Simulation summary

Formula  Method  Valence-band edge of the film above that of the substrate [eV]  Conduction-band edge of the film above that of the substrate [eV]
MgTe2O5 (001) [Pbcn] on top of PbS (110) [Fm-3m]  r²SCAN+rVV10 with HSE06 band edges  -0.910  1.92
TlSbTe2 (10-14) [R-3m] on top of Ge (100) [Fd-3m]  r²SCAN+rVV10 with HSE06 band edges  -0.118  -0.678
SrTiO3 (100) [Pm-3m] on top of PtGeSe (100) [Pca21], lattice match 2  r²SCAN+rVV10 with HSE06 band edges  -2.41  0.0241
NiSi3P4 (102) [I-42m] on top of LiTa3O8 (110) [C2/c]  r²SCAN+rVV10 with HSE06 band edges  4.16  0.165
RbGeI3 (100) [Pm-3m] on top of Si (100) [Fd-3m]  r²SCAN+rVV10 with HSE06 band edges  1.00  0.245
C2/m SrBi2O4(100) on F-43m CdSe(110)  r²SCAN+rVV10 with HSE06 band edges  -0.996  1.15
P42/nmc HfO2(100) on P-3m1 La2O3(0001)  r²SCAN+rVV10 with HSE06 band edges  -0.420  0.611
Fm-3m HfO2(111) on P-3m1 BaMg2Sb2(0001)  r²SCAN+rVV10 with HSE06 band edges  -3.90  0.367